Computed values

[r2SCAN ΔSCF on r2SCAN+rVV10 geometries] Ru(0001) with a quarter monolayer of atomic oxygen adsorbed at hcp hollows in a (2×2) arrangement, surface Ru atom (bonded to 9 Ru, and to C of the adsorbate; 1.2 Å below the adsorbate-free surface's top heavy atom) beside intact adsorbed HfCp2Me2, adsorption density 0.99 nm⁻² (remark: its lab check passed, but had no case like this; at best metastable, as a reacted form is lower): Ru 3d5/2 BE (vs. E_F, one-point calibration to experiment) = 279.68 eV, ruthenium 3d5/2 core-electron binding energy shift (ΔCEBE) from the same level in the substrate = -0.32 eV, initial-state contribution to the substrate-referenced ruthenium 3d5/2 binding-energy shift = -0.32 eV, final-state term of ΔE_B(Ru 3d5/2) relative to the substrate peak = 0.00 eV